Computed values

| Formula | Space group | System | Method | Remark | Result | observed |
|---|---|---|---|---|---|---|
| Ni₂SeO₆ | P4₂/mnm | - | PBE+U | - | lattice constant a 4.534 Å; lattice constant c 8.801 Å | - |
| TaW₃S₈ | Cm | +2% biaxial strain in the (100) plane | GFN1-xTB (tight binding) | - | calculated band gap 0.00 eV | - |
| ordered Ta₀.₇₅Nb₀.₂₅C | Cmmm | - | GGA-PBEsol | - | density of states within about 0.2 eV of the Fermi level 0.324 states/eV per atom | - |
| ScAlSb₂ | P3m1 | at 4 GPa | HSEsol | - | calculated smallest direct gap 1.829 eV | - |
| Fe₃Co₂Mn | P3̄m1 | on the lattice of Fe3Co2Pt | GGA-PBEsol | - | magnetic moment 2.24 μB per atom | - |
| VGe₂As | - | atomically thin sheet | GGA-PBEsol | doubtful | work function 4.45 eV | - |
| CdSnO3 | C2/m | -1.2% biaxial strain in the (001) plane | GGA-PBEsol | - | calculated band gap 0.41 eV | unstrained CdSnO3 (perovskite): band gap = 3.0 eV |
| RbBH₈O₇ | P1̄ | - | HSE06@PBE | - | calculated smallest direct gap 6.180 eV | - |
| InF₃ | Fm3̄m | on the lattice of BiF3 | r2SCAN meta-GGA | - | mean distance to the nearest neighbour 2.472 Å; mean distance from the In site to its 8 nearest neighbours 2.472 Å | - |
| MnNi₂Au | Pmm2 | - | GGA-PBE | - | volume 13.4 Å³ per atom | - |
| Ti3Mo3Si4 | Amm2 | - | GGA-PBE | - | calculated band gap 0.00 eV | - |
| ErReNi4 | F-43m | - | GGA-PBEsol | doubtful | magnetic moment 0.18 μB per atom | - |